Simulation summary

rev-vdW-DF2 gives Pt on Se's site in free-standing monolayer 2H-WSe2 a charge state with the lowest formation energy at midgap EF of 0.00 e.